First-principles data

Calculations on a pair made of a vacancy on the selenium sublattice and interstitial hydrogen in 2H-WSe₂ (P6₃/mmc) (2H polytype, at the measured lattice, charge 0, Cs symmetry, atom: the defect's H, with 2 W as neighbours) with r2SCAN yield a bond angle W-H-W of 107 degrees.